Simulation summary

formula; symmetry; theory; remark; highest optical phonon frequency at Γ [cm^-1]
ScHf5C6; C2/m; DFT-PBEsol; without LO-TO splitting; 683